Simulation summary

free-standing (110) slab of tetragonal (P42/nmc) HfO2 with 8 cation layers, indices defined for lattice constants 3.6, 3.6, 5.2 Å, nothing adsorbed by r2SCAN+rVV10 (remark: not checked against measurements; it may have no barrier to the lower form; only metastable; the k-mesh can miss a band edge) → IP (surface with the higher vacuum level) 7.54 eV, IE (lower-E_vac face) 7.46 eV, electron affinity (EA) at the higher-vacuum-level face 3.44 eV, electron affinity of the surface with the lower vacuum level 3.36 eV
Re (space group P63/mmc, hexagonal), O_i, O at its preferred site, with 4 Re in its coordination shell by r²SCAN → energy quantum of the softest of the three localised oxygen vibrations with the host held fixed 78 meV, ħω_2 of O in the frozen host (ω_1 ≤ ω_2 ≤ ω_3) 78 meV, vibrational quantum hν of O in a rigid host (stiffest of three modes) 100 meV
ordered Sc0.125Al0.875N (space group Cm, monoclinic), Pt_Sc, atomically ordered alloy, growth limit most favourable to defect formation, platinum and scandium chemical potentials of -0.39 and -3.33 eV, respectively, measured from the elements by r2SCAN with HSE06 band edges (remark: the host itself is unstable; the chemical potentials are unsure; an unsure finite-size correction; not checked against measurements) → E_form at the VBM (q = +3) 0.96 eV, E_form at the VBM (q = -3) 16.01 eV
theta-Al2O3, v_Al–N_O pair, charge 0, spin 1, on the Al site with 4 O at a mean 1.77 Å and the O site with 3 Al at a mean 1.83 Å, about Cs symmetry, nucleus: Al with 6 O at 1.89 to 1.98 Å, part of the defect, 3.75 Å from the atom with the most spin by r2SCAN on HSE06 geometries (remark: the isotropic part lacks core polarization) → ²⁷Al isotropic hyperfine coupling constant -0.10 MHz, ²⁷Al anisotropic hyperfine constant b (A∥ = a + 2b) 0.36 MHz